the dissociation of Zn(acac)* into Zn* and acac* on Ru(0001) (acac: acetylacetonate) was studied in harmonic transition-state theory on optB88-vdW//rev-vdW-DF2 (remark: the same calculation in rev-vdW-DF2 missed its lab check on barriers; the saddle has no imaginary mode on a rigid slab), where its log10(k$_{1}$/s⁻¹), forward step, T = 200 °C equals 12.0, its log10(k$_{1}$/s⁻¹), forward step, T = 300 °C equals 12.1, its log10(k$_{1}$/s⁻¹), forward step, T = 400 °C equals 12.2 and its log10 of the backward rate constant in site⁻¹ s⁻¹ at 300 °C and unit coverages equals 9.5.